Simulation summary

We ran PET-OMat-S (machine-learned potential) on chalcopyrite LiInTe2 ((110) plane strained biaxially by +2.4%) and found that its energy relative to the unstrained cell is 5.028 meV/atom and its mean in-plane stress, positive in tension is 0.984 GPa.